- ordered PbHf₀.₅Zr₀.₅O₃ (space group P4/mmm, tetragonal), P = 2 GPa: MACE-MPA-0+D3(BJ) (machine-learned potential) volume 14.2 Å³ per atom
- WTi₃O₈ (space group C2/m, monoclinic), (001) in-plane biaxial strain of +2%: r2SCAN (remark: doubtful: the average over energy may be far from the value at the Fermi level itself, and can even change the other way) density of states within about 0.4 eV of the Fermi level 0.368 states/eV per atom, spin polarisation near the Fermi level 63.63 %
- AlGa₂P₃ (space group I-4m2, tetragonal), (001) in-plane biaxial strain of +1%: PBEsol static dielectric constant 12.1
- YScSi₂O₇ (space group C2/c, monoclinic), C2-ordered, unlike-pair fraction 33%: MACE-MPA-0 (machine-learned potential) transverse speed of sound in a polycrystal 4.120 km/s, elastic Debye temperature 588.8 K